DFT results

Crystal  Space group  Case  Theory  Remark  Result  measured
Li2ZnVO4 (lithium zinc vanadium oxide)  P-6m2, hexagonal  neutral vacancy on the vanadium sublattice (v_V), vs. pure elements, 32 atoms/cell  PBE  -  formation energy 6.16 eV  -
germanium nitride  I-43d, cubic  neutral vacancy on the nitrogen sublattice (V_N), 28-atom simulation cell, Ge-rich chemical potentials  PBEsol+D3  doubtful: it includes the strain energy of another functional's geometry  formation energy 2.40 eV  -
In3Ga3P3SbAs2  Cm, monoclinic  -  PBEsol  -  volume 25.0 Å³ per atom  -
BN  F-43m  (110) surface, 19.1 Å film  LDA  -  electron affinity 4.58 eV  BN (cubic, F-43m): electron affinity = -0.3 eV
HfSnGeSiO8  Imm2, orthorhombic  -  MACE-MPA-0 (machine-learned potential)  -  shear modulus (Hill average) 95.42 GPa; Young's modulus (Hill average) 246.1 GPa; highest zone-centre vibration of the computed cell 835.2 cm⁻¹  -
B-tantalum pentoxide  C2/c, monoclinic  nitrogen replacing oxygen (N_O) (site 1 of 3), 5% N doping  PBEsol  -  net spin moment of the cell 1 μB; largest spin moment on one atom 0.459 μB  -
Ca-Ga-Sn compound Ca2GaSn  Amm2, orthorhombic  (010) slab, 6.8-Å-thick slab  LDA  -  work function 3.40 eV  -
AgPAsI(110) surface  Pmm2, orthorhombic  8.2-Å-thick slab  PBE+D3(BJ)  -  work function 5.12 eV  -
HfGeSi2O8  I-4m2, tetragonal  -  LDA  doubtful: the cell and its end members may not have kept one structure  energy of mixing from HfSiO4 and GeSiO4 in the I41/amd structure 48.07 meV/atom  -
AlBN2(11-20) surface  P3m1, trigonal  5.7-Å-thick slab  PET-OMAD-S+D3(BJ) (machine-learned potential)  -  surface energy 1.27 J/m²  -
ZrGeTe(100) surface  P4/nmm, tetragonal  3.9-Å-thick slab  LAK  doubtful: it includes the strain energy of another functional's geometry  surface energy 0.57 J/m²  -
TiIrSi2 (titanium iridium silicide)  Pmn21, orthorhombic  (100) slab, 3.9-Å-thick slab  PW91  doubtful: it includes the strain energy of another functional's geometry  surface energy 1.52 J/m²  -
aluminum  -  (001) surface slab, ~10 Å thick, outermost Al replaced by In  PBEsol  -  mean distance to the nearest neighbour 2.817 Å; height between the outermost atoms 8.716 Å; distance from a replaced site to the nearest atom of the rest of the film 3.131 Å  -
CuPt-ordered Ga0.5Al0.5As(11-20) surface  -  12.0-Å-thick slab  HSE06@PBE  -  calculated band gap 1.55 eV  -
Ta-W compound TaW2  Fmmm, orthorhombic  (001) slab, 20.4-Å-thick slab  PBE  -  work function 4.82 eV  -
CsCl-type LuAu  -  zirconium replacing lutetium (Zr_Lu), 25% Zr doping  WC  -  density of states within about 0.4 eV of the Fermi level 0.731 states/eV per atom  -
nevskite (bismuth monoselenide)  -  sulfur replacing selenium (S_Se) (site 2 of 3), 16.7% S doping  PBE+D3(BJ)  -  calculated gap between filled and empty levels 0.000 eV  -
ordered GaSe0.625S0.375  Cm, monoclinic  neutral vacancy on the selenium sublattice (V_Se) (site 2 of 5), vs. pure elements, 32 atoms/cell  PBE+D3(BJ)  -  formation energy 2.74 eV  -
WN  P63mc  O substituting for N, 1 in 18  PBEsol  -  density of states within about 0.4 eV of the Fermi level 0.633 states/eV per atom  -
half-Heusler lithium zinc phosphide  -  -  PBEsol  -  birefringence (extraordinary less ordinary index) 0.000  -
KSnAs  P63mc  -  PBEsol  -  formation energy -0.39 eV per atom  -
ordered Ga0.5Al0.5N(11-20) surface  P3m1, trigonal  6.3-Å-thick slab  PBEsol+D3  -  electron affinity 3.54 eV  -
Ta3As2P(010) surface  Imm2, orthorhombic  5.1-Å-thick slab  PBEsol  -  surface energy 2.88 J/m²  -
RuNi2Al3  Cmmm  -  PET-OMat-S (machine-learned potential)  -  shear modulus (Hill average) 80.29 GPa; Young's modulus (Hill average) 208.2 GPa; Poisson's ratio (Hill average) 0.297; longitudinal speed of sound in a polycrystal 6.487 km/s; transverse speed of sound in a polycrystal 3.488 km/s; elastic Debye temperature 498.9 K  -
Li-Al compound Li9Al4  P-1, triclinic  (110) slab, 4.3-Å-thick slab  PBE  -  surface energy 0.76 J/m²  -
cadmium thioaluminate  I-4, tetragonal  silicon replacing aluminum (Si_Al) (site 1 of 2), substituted fraction x = 1/10  LDA  -  substitution energy 3.04 eV  -
face-centered cubic rhodium(111) surface  -  8.7-Å-thick slab  r²SCAN  -  density of states within about 0.2 eV of the Fermi level 1.505 states/eV per atom  -
ordered LiTa0.5Nb0.5O3  R3, rhombohedral  mercury replacing lithium (Hg_Li) (site 1 of 2), substituted fraction x = 1/8  PBEsol  doubtful  net spin moment of the cell 0.325 μB; largest spin moment on one atom 0.074 μB  -
cobalt monoboride(100) surface  Pnma, orthorhombic  10.2-Å-thick slab  PBEsol  -  mean distance to the nearest neighbour 1.933 Å; distance between the film's outermost nuclei 9.131 Å; shortest distance between two atoms 1.807 Å  -
ordered Zr0.5Ti0.5Si  Pmc21, orthorhombic  hafnium replacing zirconium (Hf_Zr), 25% Hf doping  PBEsol  -  density of states within about 0.4 eV of the Fermi level 0.367 states/eV per atom  -
Ni-Au-Sn-Bi compound NiAuSn6Bi2  C2, monoclinic  indium replacing tin (In_Sn) (site 1 of 3), 5.56% In doping  PBEsol  -  lattice constant a 6.501 Å; lattice constant b 11.75 Å; lattice constant c 6.437 Å; mean distance from the doped site to its 7 nearest neighbours 3.038 Å; change in volume per atom -0.192 %  -
YbSi (ytterbium silicide)  -  (001) surface slab, thickness ≈ 8 Å  PBEsol  doubtful  density of states within about 0.2 eV of the Fermi level 0.512 states/eV per atom  -